First-principles data

r2SCAN predicts that a neutral O vacancy in Zn3Ta2O8 (C2/c) has a change in net spin moment caused by a single vacancy of 0.00 μ_B.
r2SCAN predicts that a neutral oxygen monovacancy in behierite (TaBO4) has a change in net spin moment caused by a single vacancy of 0.00 μ_B.